compound; system; functional; remark; BE(Zr 3d5/2) relative to E_vac of the surface prior to adsorption (single-line experimental calibration) [eV]
surface-hydroxylated m-ZrO2(-111) (4.5 OH_br/nm²); "surface Zr atom (bonded to 6 O; 1.4 Å below the adsorbate-free surface's top heavy atom) beside reacted SiMe3Cl (split into C3H9Si (on O) and Cl (on Zr)), at a coverage of 0.75/nm²"; HSE06 ΔSCF on r²SCAN+rVV10 geometries; "its lab check passed, but had no case like this; its calibration, in a metal, may not carry over; other products may be lower; less sure for a transition metal in a compound"; 186.52